Computed values

formula, system, theory, remark, "IE of occupied level 1, numbered from the top with degenerate levels merged [eV]", "IE of occupied level 2, numbered from the top with degenerate levels merged [eV]", "IE of occupied level 3, numbered from the top with degenerate levels merged [eV]", "IE of occupied level 4, numbered from the top with degenerate levels merged [eV]", "IE of occupied level 5, numbered from the top with degenerate levels merged [eV]", "IE of occupied level 6, numbered from the top with degenerate levels merged [eV]"
gaseous SiFBr, name: bromofluorosilylene, G0W0@ωB97X-D3(BJ)//ωB97X-D3(BJ), -, 10.3, 11.4, 11.5, 14.6, 16.4, 18.8
gaseous Mo(Me-amd)2, "name: bis(N,N'-dimethylacetamidinato)molybdenum", G0W0@ωB97X-D3(BJ)//ωB97X-D3(BJ), not checked against measurements, 5.9, 6.3, 6.7, 6.9, 7.4, 7.7